Task: estimate the r2SCAN+rVV10 result for the reaction [C2H6N]* + HfCl4 → Cl* + [C2H6N]HfCl3* at a full inhibitor layer of (dimethylamino)trimethylsilane (bound by SiMe3(NMe2) → SiC3H9* + C2H6N*; 1.2 per nm²) on W(110), with half a layer of O in threefold hollows (2×1) (1.70 nm² cell) (remark: not checked against measurements; a higher saddle may lie on the way; an unconfirmed saddle; other bonds change too).
Answer: transition-state energy (relative to the separated reactants) -0.57 eV and activation barrier (from the adsorbed state) 1.19 eV

Task: estimate the transition-state theory on r2SCAN+rVV10 result for methoxo(methyl)bis(methylcyclopentadienyl)hafnium adsorbed on bare a-HfO2 (1.19 nm² cell) (remark: crowded by its periodic images; one patch of a glass that a learned potential made; the adsorbed molecule has a nearly broken bond).
Answer: Arrhenius activation energy of molecular desorption (250 °C) 2.77 eV, log10 of the prefactor of molecular desorption in s⁻¹ (250 °C) 20.4, log10 of the rate constant of molecular desorption in s⁻¹ (150 °C) -12.6, log10 of the rate constant of molecular desorption in s⁻¹ (250 °C) -6.3, log10 of the rate constant of molecular desorption in s⁻¹ (350 °C) -2.0 and log10 of the rate constant of molecular desorption in s⁻¹ (450 °C) 1.0

Task: estimate the transition-state theory on ωB97M-V//r2SCAN+rVV10 result for the reaction O-H* + MoO2Cl2 → O-MoO2Cl* + HCl at a full inhibitor layer of (dimethylamino)dimethyl(3,3,3-trifluoropropyl)silane (bound by SiMe2(C2H4CF3)(NMe2) + H* → SiC5H10F3* + C2H7N; 2.1 per nm²), less one molecule per cell, on amorphous SiO2 with 4.1 OH per nm² (1.45 nm² cell, gas at 10 Pa) (remark: not checked against measurements; one patch of a glass that a learned potential made; the slab has a lower form; with estimated vibrations).
Answer: Arrhenius activation energy of the reaction from the adsorbed state (400 °C) 0.95 eV, log10 of the rate constant of the reaction from the adsorbed state in s⁻¹ (400 °C) 6.1, log10 of the reverse rate constant in s⁻¹ (400 °C) 10.1 and log10 of the reaction probability per collision (400 °C) -6.9

Q: What does transition-state theory on optB88-vdW//r2SCAN+rVV10 give for the reaction NiCp2 → C10H9Ni* + H* (by C-H scission; NiCp2 = bis(cyclopentadienyl)nickel) at a full inhibitor layer of (dimethylamino)trimethylsilane (bound by SiMe3(NMe2) → SiC5H14N* + ½ H2; 1.9 per nm²), less one molecule per cell, on bare Ru(0001) surface (1.57 nm² cell, gas at 10 Pa) (remark: not checked against measurements; a higher saddle may lie on the way; with estimated vibrations)?
A: The log10 of the net rate per site in s⁻¹, ignoring competing reactions (150 °C) is 0.3, the log10 of the net rate per site in s⁻¹, ignoring competing reactions (250 °C) is 2.7 and the log10 of the net rate per site in s⁻¹, ignoring competing reactions (350 °C) is 4.0.